DFT results

At the r²SCAN level, the (103) surface plane of tetragonal CuAlSi₂As₄ (P-42c) shows an ionization energy of 4.95 eV. At the r²SCAN level, Ba8Zr7TiO24 (Pm-3m) shows a modulus of elasticity in shear of 102 GPa and an elastic modulus (E) of 254 GPa. At the r²SCAN level, CaY2Te3 (Immm) shows a difference in %R between polarizations (λ = 555 nm) of 2 points. At the r2SCAN+rVV10 level, CsTlIn2O4 (I-4) shows a V/N of 19.4 Å³ per atom. At the r²SCAN level, triclinic NdAc₃Be₄O₁₀ (P1) shows a static k value of 30.7. At the Boltzmann equation in PET-OMat, on a structure that the potential relaxed and DFT didn't, with Sc's mass set to 157.2 level, cubic Gd₃ScO₆ (Ia-3) (temperature: 300, mass of: Sc, mass: 157.2) shows a mean phonon thermal conductivity at 300 K from ML-potential Boltzmann transport with mass substitution on one element of 4.98 W/m·K, a largest eigenvalue of the κl tensor at 300 K (Peierls–Boltzmann equation, machine-learned force field, mass of one species rescaled) of 4.98 W/m·K, a lattice thermal conductivity along the least conductive direction at 300 K (BTE, machine-learned potential, atomic mass of one element changed) of 4.98 W/m·K, a MLIP-BTE phonon thermal conductivity anisotropy factor (highest/lowest direction) at 300 K with one element's atomic mass modified of 1.00, a MLIP-BTE mean phonon thermal conductivity κph at 300 K with no isotopic disorder and the atomic mass of one element replaced of 4.99 W/m·K and a MLIP-BTE average phonon linewidth normalized by frequency at 300 K with mass substitution on one element of 3.25 %. According to HSE06, double perovskite Ba₂MgTeO₆ has a computed band gap Eg of 4.10 eV. At the r²SCAN level, tetragonal SmNiBC (P4/nmm) shows a modulus of elasticity in shear of 87 GPa and an elastic modulus (E) of 222 GPa.